[GGA-PBE] TaNbTeSe7 (P1): density of states within about 0.4 eV of the Fermi level = 0.280 states/eV per atom